Simulation summary

AgTaS3 (space group Pnma) / G0W0 from r2SCAN (with r2SCAN's spin-orbit coupling added) / theoretical spin-orbit-corrected G0W0 minimum direct gap 1.27 eV / theoretical energy difference between the lowest direct and fundamental quasiparticle gaps (G₀W₀ including spin–orbit coupling) 0.07 eV
boron nitride (BN) (space group P6$_3$/mmc, No. 194) / G0W0 from r2SCAN / theoretical spin-orbit-corrected G0W0 minimum direct gap 6.42 eV / theoretical energy difference between the lowest direct and fundamental quasiparticle gaps (G₀W₀ including spin–orbit coupling) 0.70 eV
BaBiVO$_5$ (space group Cm, No. 8) / G0W0 from r2SCAN (with r2SCAN's spin-orbit coupling added) / theoretical spin-orbit-corrected G0W0 minimum direct gap 4.31 eV / theoretical energy difference between the lowest direct and fundamental quasiparticle gaps (G₀W₀ including spin–orbit coupling) 0.10 eV
RbTlS$_3$ (space group P2$_1$, No. 4) / G0W0 from r2SCAN (with r2SCAN's spin-orbit coupling added) / theoretical spin-orbit-corrected G0W0 minimum direct gap 2.25 eV / theoretical energy difference between the lowest direct and fundamental quasiparticle gaps (G₀W₀ including spin–orbit coupling) 0.10 eV
pyroxene-type BiGaO$_3$ / G0W0 from r2SCAN (with r2SCAN's spin-orbit coupling added) / theoretical spin-orbit-corrected G0W0 minimum direct gap 3.38 eV / theoretical energy difference between the lowest direct and fundamental quasiparticle gaps (G₀W₀ including spin–orbit coupling) 0.08 eV
HfSe$_2$S (space group P2$_1$/m, No. 11) / G0W0 from r2SCAN (with r2SCAN's spin-orbit coupling added) / theoretical spin-orbit-corrected G0W0 minimum direct gap 1.54 eV / theoretical energy difference between the lowest direct and fundamental quasiparticle gaps (G₀W₀ including spin–orbit coupling) 0.18 eV
Fr$_3$KPt$_2$BiSb$_3$ (space group Pmn2$_1$, No. 31) / G0W0 from r2SCAN (with r2SCAN's spin-orbit coupling added) / theoretical spin-orbit-corrected G0W0 minimum direct gap 1.29 eV / theoretical energy difference between the lowest direct and fundamental quasiparticle gaps (G₀W₀ including spin–orbit coupling) 0.15 eV
cubic sodium selenoantimonate / G0W0 from r2SCAN (with r2SCAN's spin-orbit coupling added) / theoretical spin-orbit-corrected G0W0 minimum direct gap 2.48 eV / theoretical energy difference between the lowest direct and fundamental quasiparticle gaps (G₀W₀ including spin–orbit coupling) 0.00 eV
bismuth selenide (Bi$_2$Se$_3$) (space group C2/m, No. 12) / G0W0 from r2SCAN (with r2SCAN's spin-orbit coupling added) / theoretical spin-orbit-corrected G0W0 minimum direct gap 0.78 eV / theoretical energy difference between the lowest direct and fundamental quasiparticle gaps (G₀W₀ including spin–orbit coupling) 0.04 eV
ZrGeO4 (space group I41/a) / G0W0 from r2SCAN (with r2SCAN's spin-orbit coupling added) / theoretical spin-orbit-corrected G0W0 minimum direct gap 6.48 eV / theoretical energy difference between the lowest direct and fundamental quasiparticle gaps (G₀W₀ including spin–orbit coupling) 0.16 eV
BeAl$_2$GeN$_4$ (space group Pc, No. 7) / G0W0 from r2SCAN (with r2SCAN's spin-orbit coupling added) / theoretical spin-orbit-corrected G0W0 minimum direct gap 6.01 eV / theoretical energy difference between the lowest direct and fundamental quasiparticle gaps (G₀W₀ including spin–orbit coupling) 0.00 eV
PbHfSe$_3$ (space group Pnma, No. 62) / G0W0 from r2SCAN (with r2SCAN's spin-orbit coupling added) / theoretical spin-orbit-corrected G0W0 minimum direct gap 1.76 eV / theoretical energy difference between the lowest direct and fundamental quasiparticle gaps (G₀W₀ including spin–orbit coupling) 0.00 eV